MS2 run on orthorhombic Hf2TiVO8 in Cmm2 (remark: doubtful) finished: D(E) averaged from about 0.4 eV below to about 0.4 eV above EF = 0.054 states/eV per atom, spin polarization around the Fermi energy = 99.42 %
PBEsol run on Pt2GeSi in P4mm, neutral Pt-on-Ge antisite, 32-atom cell finished: D(E) averaged from about 0.4 eV below to about 0.4 eV above EF = 0.219 states/eV per atom